When F atom loss from gaseous WF₅ to form WF₄ is calculated with B2GP-PLYP-D3(BJ)//ωB97X-D3(BJ) (remark: not checked against measurements), the bond dissociation energy at 0 K is 4.64 eV. We ran CCSD(T)//ωB97X-D3(BJ) on the gas-phase dissociation SnMe(NH2)3 → SnMe(NH2)2 + NH2 (remark: not checked against measurements) and found that its bond dissociation energy at 0 K is 3.24 eV. When the reaction SbO(OH)₂(g) → SbO(OH)(g) + OH(g) is calculated with r2SCAN-D4//ωB97X-D3(BJ) (remark: not checked against measurements), the bond dissociation energy at 0 K is 1.91 eV. When F atom loss from gaseous NiF₂ to form NiF is calculated with ωB97M-V//ωB97X-D3(BJ) (remark: not checked against measurements), the bond dissociation energy at 0 K is 5.02 eV.